DFT results

SrCa₅O₆ (No. 12), Bi at the Ca position (site 1 of 3), substituted fraction x = 1/15
functional: r2SCAN+D4
total spin moment per cell: 1 μB
maximum local spin moment: 0.192 μB

Al₆NP₄As (No. 6), neutral Al vacancy (site 4 of 6), 48-atom host supercell
functional: PBEsol+D3(BJ)
remark: doubtful: the moment doesn't fit the electron count, so bands are partly filled on this k-mesh
total spin moment per cell: 1.216 μB
maximum local spin moment: 0.171 μB

rhombohedral lanthanum gallate (No. 167), Ti at the Ga position, 12.5% Ti substitution
functional: TASK
total spin moment per cell: 1 μB
maximum local spin moment: 0.848 μB

CsK₂CoO₂ (No. 139), Ba at the Cs position, substituted fraction x = 1/5
functional: mBEEF
remark: doubtful
total spin moment per cell: 11 μB

Y₈Ni (No. 189), Er at the Y position (14-fold site), 6.25% Er substitution
functional: DFT (r2SCAN)
remark: doubtful
total spin moment per cell: 3.537 μB

Sr3Bi2Se6 (R-3m), neutral Se vacancy (next to 6 Sr), 33-atom cell
functional: rVV10
remark: doubtful
total spin moment per cell: 0.250 μB
maximum local spin moment: 0.010 μB

antiperovskite rubidium auride oxide, neutral H interstitial, 40-atom host supercell
functional: DFT-PBEsol
remark: doubtful
total spin moment per cell: 1 μB

chalcopyrite zinc silicon arsenide, Co at the Zn position, substituted fraction x = 1/8
functional: HLE16
total spin moment per cell: 3.001 μB
maximum local spin moment: 2.111 μB

Mg₆TiO₈ (No. 225), Ga at the Mg position, substituted fraction x = 1/24
functional: DFT-PBEsol
total spin moment per cell: 1 μB
maximum local spin moment: 0.231 μB

zinc-blende ZnS (F-43m), Co substituting for Zn, 6.25% Co
functional: DD-r2SCANH
total spin moment per cell: 3 μB
maximum local spin moment: 2.614 μB

molybdenum tetrabromide (No. 12), Se at the Br position (site 1 of 3), substituted fraction x = 1/24
functional: DFT (r2SCAN)
total spin moment per cell: 5 μB
maximum local spin moment: 0.821 μB

Cs4Cl3Br (Pm-3m), S substituting for Br, 1 in 4
functional: DFT (r2SCAN)
total spin moment per cell: 1 μB

HfAuAl (No. 216), neutral Hf-on-Al antisite defect, 48-atom host supercell
functional: TASK
total spin moment per cell: 1 μB
maximum local spin moment: 0.455 μB

K2NiF4-type barium orthostannate, C at the O position (next to 1 Sn), 25% C substitution
functional: mBJ
total spin moment per cell: 2 μB
maximum local spin moment: 0.768 μB

natrochalcite-type NaH₃Co₂Mo₂O₁₀, N at the O position (next to 1 Mo), substituted fraction x = 1/20
functional: r2SCAN+rVV10
total spin moment per cell: 13 μB
maximum local spin moment: 2.761 μB

CaMg₆ZnO₈ (No. 123), neutral Li interstitial, 32-atom host supercell
functional: LAK
remark: doubtful
total spin moment per cell: 0.111 μB
maximum local spin moment: 0.042 μB

YGaN₂ (No. 156), Sr at the Y position, substituted fraction x = 1/9
functional: DFT-PBEsol
total spin moment per cell: 0.998 μB
maximum local spin moment: 0.347 μB

Mg₆ZrS₈ (No. 139), Sb at the S position (6-fold site), substituted fraction x = 1/16
functional: DFT-PBEsol
remark: doubtful
total spin moment per cell: 0.327 μB
maximum local spin moment: 0.083 μB

Cr₃Ta₂NbC₆ (No. 156), P at the C position (site 5 of 6), substituted fraction x = 1/24
functional: HISS
total spin moment per cell: 26.32 μB
maximum local spin moment: 2.457 μB

ordered In₀.₃₇₅Al₀.₆₂₅P (No. 160), Ti at the Al position (site 4 of 5), substituted fraction x = 1/20
functional: DFT-PBEsol
total spin moment per cell: 1 μB
maximum local spin moment: 0.678 μB

In6Al2P5As3 (P1), Fe substituting for Al (next to 2 As and 2 P), 1 in 4
functional: rMS-RPBEl
total spin moment per cell: 4.997 μB
maximum local spin moment: 3.553 μB

ordered AlP₀.₈Sb₀.₂ (No. 82), neutral Sb vacancy, 40-atom host supercell
functional: rMS-RPBEl
total spin moment per cell: 0.999 μB
maximum local spin moment: 0.041 μB

Ga₆AlN₇ (No. 8), neutral Ga vacancy (site 3 of 6), 28-atom host supercell
functional: v2-sregTM
total spin moment per cell: 2.976 μB
maximum local spin moment: 0.471 μB

YAlN₂ (No. 115), neutral Y vacancy, 32-atom host supercell
functional: DFT (r2SCAN)
total spin moment per cell: 3 μB
maximum local spin moment: 0.530 μB